Computed values

the reaction Ru(CH2CHCHCH2)(PhEt)* + O* → Ru(CH2CHCHCH2)* + cyclo[C(CH2CH3)CH(O)CHCHCHCH]* on Ru(10-15) precovered with 5.9 O per nm² (1.69 nm² cell, PhEt: ethylbenzene) was studied in optB88-vdW//rev-vdW-DF2 (remark: the same calculation in rev-vdW-DF2 missed its lab check on clean surfaces' barriers; the layer rearranges into a higher form than its reference, and a lower one may exist; the search may have missed a lower arrangement of the layer; the clean surface's value is doubtful; only an estimate, as no saddle converged; the clean surface's cell may differ in width; it binds differently on the clean surface), where its energy of the transition state less that on the clean surface, both relative to the gas equals 0.34 eV. the reaction Si2H6* → 2 SiH3* on Si-terminated tetragonal WSi2(112) precovered with 14.5 Si per nm² (in-plane cell area 1.24 nm²) was studied in RPBE//rev-vdW-DF2 (remark: the surface itself rearranges; the layer rearranges into a lower form than its reference; an adsorbed state may be short-lived; the search may have missed a lower arrangement of the layer), where its activation barrier from the adsorbed reactant equals 1.30 eV. A vanadium-on-Si substitution neighboring a vacancy on the C sublattice in 4H-carborundum (4H polytype, charge +2, spin 1/2, on the hexagonal site of C and the quasi-cubic site of Si, about Cs symmetry, nucleus: Si with 4 C at 1.87 to 1.89 Å, 3.11 Å from the atom with the most spin, mean of 2 alike) was studied in HSE06 (remark: the isotropic part lacks core polarization), where its isotropic ²⁹Si hyperfine coupling a equals -19.0 MHz and its axial ²⁹Si hyperfine coupling b (A∥ = a + 2b) equals -1.36 MHz. Within r2SCAN+rVV10, pristine CoSi2(111) slab with Si-Co-Si trilayer termination after S adsorption at 0.9 per nm² (surface area of 1.10 nm² per cell) is found to have a number of broken back bonds in the cell of 0. Within rev-vdW-DF2//r2SCAN+rVV10, the etch step (*O)SiF3 + HF(g) + MeOH(g) → *OH + CH3OH(g) + SiF4(g) (HF breaking the last Si-O back bond, with MeOH as the proton's relay; once the site has reacted with 1 HF) on α-quartz SiO2(0001) with 9.7 geminal silanols per nm² (1.44 nm² cell) (remark: not checked against measurements) is found to have a co-adsorption energy of both molecules before reaction (negative if bound) of -1.35 eV, a reaction energy (from the separated reactants to the separated products) of -0.33 eV, a reaction energy (from the separated reactants to the adsorbed products, before desorption) of -0.84 eV and a desorption energy of both gaseous products of 0.51 eV. Within PBEsol + Kubo-Greenwood, tantalum atoms randomly occupying zirconium lattice sites in zirconium(III) nitride (ZrN) [#225] (12.0 defects per 100 lattice sites, i.e. 24% of the Zr sublattice, static lattice, directionally averaged) (remark: spin-orbit coupling, which is left out, could raise it) is found to have a residual resistivity of 7.1 μΩ cm and a residual resistivity per defect concentration of 0.59 μΩ cm per % of sites. GaN:Ca,Zr (16.7 and 16.7 cat%, respectively), layered hexagonal structure with the layers fixed flat (in-plane lattice fixed to that of wurtzite (0001) at -2% biaxial strain, one Ga32Ca8Zr8N48 special quasirandom structure) was studied in r²SCAN (remark: not checked against measurements), where its lattice constant a equals 3.296 Å and its lattice constant c equals 5.520 Å. the dissociation of adsorbed HCOOH into adsorbed HCOO and H on Mo(321) with 1.2 preadsorbed ethylbenzene molecules per nm² (1.67 nm² cell, PhEt: ethylbenzene) was studied in rev-vdW-DF2 (remark: this method missed its lab check on clean surfaces' barriers; the clean surface's cell may differ in width), where its energy of the transition state less that on the clean surface, both relative to the gas equals -0.20 eV. A Cl atom (bonded to Ta; one of 5 alike) of intact adsorbed TaCl5 on GaAs(110) (clean surface) (coverage 0.74 × 10¹⁴ cm⁻²) was studied in PBEsol ΔSCF on r2SCAN+rVV10 geometries (remark: not checked against measurements; less sure, as electrons probably drifted into a level that the hole pulls down), where its core-level Cl 2p3/2 binding-energy shift (relative to Cl bonded to Ta in gaseous TaCl5, a mean over 5 such atoms) equals -2.03 eV. Within rev-vdW-DF2, the elementary step SiH2OCH(CH3)2* → CH3CH(CH3)O* + SiH2* on Ti5Si3(0001) with mixed Si/Ti termination (remark: the program warned about an electronic state; the barrier may be too low, as DFT didn't follow the whole path) is found to have a O-Si distance in the transition state (breaking bond) of 2.44 Å, a magnitude of the transition state's imaginary frequency (rigid slab) of 111 cm-1, a net Bader charge on the adsorbate in the transition state of -0.96 e and a zero-point correction to the forward barrier of -0.04 eV. A Ga atom (bonded to 4 O; 3.21 Å from the defect) at interstitial H (charge +1; as a hydroxyl; nearest metals Zn at 2.6 Å, In at 2.6 Å, In at 2.7 Å, Zn at 2.9 Å and Ga at 3.2 Å) in a-InGaZnO4 obtained at a quenching rate of 270 K ps⁻¹ was studied in HSE06 on r2SCAN geometries (remark: such values missed their lab check; a learned potential made the glass; includes a lasting rearrangement of the glass), where its quadrupole coupling C_Q of ⁷¹Ga equals 12.1 MHz. Within HSE06-D3(BJ)//r2SCAN+rVV10 with a CCSD(T) cluster correction, the etch step (*Si)SiH3 → *SiH + SiH2(g) (SiH2 leaving; once the site has reacted with 2 H2) on Si0.5Ge0.5(100)-(2×1):H (one H per dimer atom) (the Si whose bonds of 1.48 Å and 2.35 Å are severed, initially bonded to H (1.48, 1.48, 1.49 Å) and Si (2.35 Å), simulation cell of 1.22 nm²) (remark: r2SCAN+rVV10 missed its lab check on desorption; may include the relief of strain in an etched pit; one random arrangement of the alloy) is found to have a reaction energy (to the separated products) of 2.60 eV. the reaction NiCp2(g) + SiH3CH3(g) → NiSi(s) + 5/3 CpH(g) + 2/3 CH2CHCCH(g) + 5/3 H2(g) was studied in r2SCAN+rVV10//rev-vdW-DF2 (remark: this method missed its lab check, putting depositions too far uphill), where its electronic reaction energy equals 0.89 eV, its reaction free energy with each gas at 1 bar (200 °C) equals -0.52 eV, its reaction free energy with each gas at 1 bar (300 °C) equals -0.79 eV and its reaction free energy with each gas at 1 bar (400 °C) equals -1.05 eV. An ordered monolayer of C6H6O (R-OH → RO* + ½ H2, R = phenyl) on bare W(110) surface (molecular coverage 4.72 nm⁻², 2 per periodic cell) was studied in optB88-vdW on rev-vdW-DF2 geometries (remark: this kind of calculation missed its lab check; such changes were mostly too negative; noisy by about 0.05 eV; a ring has leant over, and binds through its carbons), where its change in work function on coating equals -1.17 eV. SiH2I2(ads) → SiH2I(ads) + I(ads) on Si-terminated IrSi(011), axes b < a < c, at an Cl precoverage of 8.9 nm⁻² (in-plane cell area 1.57 nm²) was studied in harmonic transition-state theory on optB88-vdW//rev-vdW-DF2 (remark: the same calculation in rev-vdW-DF2 missed its lab check on clean surfaces' barriers; any barrier to entering the layer is left out; DFT didn't follow the whole path), where its log10 of the reaction probability per collision from the gas (300 °C, if the layer doesn't block it) equals -8.8. A primary knock-on nitrogen atom in disilicon dinitride oxide (Si2N2O) (sinoite structure, c < b < a, PKA bonded to 3 Si, 200-atom supercell, 0 K, recoil along [-0.17 1 -0.64], 54° from the direction to a bonded neighbor, impact parameter 1.4 Å with the Si atom 1.0 Å ahead, single trajectory, PKA energy 17.2 eV) was studied in r2SCAN molecular dynamics (remark: an atom ends near the limit at which its site counts as vacant), where its number of vacant N sites left equals 1, its number of vacant O sites left equals 0.00 and its number of vacant Si sites left equals 0.00.